Computed values

Q: What does DFT-PBEsol give for NaLiV2O6 (space group C2/c, #15)?
A: The mean separation ⟨d⟩ between sodium and its 6 closest neighbors is 2.413 Å and the mean separation ⟨d⟩ between lithium and its 6 closest neighbors is 2.347 Å.

Q: What does DFT-PBEsol give for NaAg2Al3O6 (space group C2/m)?
A: The mean separation ⟨d⟩ between sodium and its 6 closest neighbors is 2.487 Å and the mean separation ⟨d⟩ between silver and its 6 closest neighbors is 2.492 Å.

Q: What does DFT-PBEsol give for NaLiCoAlO4 (space group Cm)?
A: The mean separation ⟨d⟩ between sodium and its 6 closest neighbors is 2.246 Å and the mean separation ⟨d⟩ between lithium and its 6 closest neighbors is 2.200 Å.

Task: estimate the DFT (LDA) result for Cs4Ba5Na3 (space group Amm2).
Answer: mean separation ⟨d⟩ between sodium and its 6 closest neighbors 3.962 Å

Q: What does DFT-PBEsol give for Na3Li3CdBr8 (space group C2/m, #12)?
A: The mean separation ⟨d⟩ between sodium and its 6 closest neighbors is 2.879 Å and the mean separation ⟨d⟩ between lithium and its 6 closest neighbors is 2.821 Å.

Q: What does DFT-PBE give for NaLi2Rh3O6 (space group C2/m, #12)?
A: The mean separation ⟨d⟩ between sodium and its 6 closest neighbors is 2.299 Å and the mean separation ⟨d⟩ between lithium and its 6 closest neighbors is 2.258 Å.

Task: estimate the DFT-PBE result for Na2CO3 (space group C2/m).
Answer: mean separation ⟨d⟩ between sodium and its 6 closest neighbors 2.505 Å

Task: estimate the DFT-PBEsol result for KNaY4Cu2S8 (space group Amm2, #38).
Answer: mean separation ⟨d⟩ between sodium and its 6 closest neighbors 3.027 Å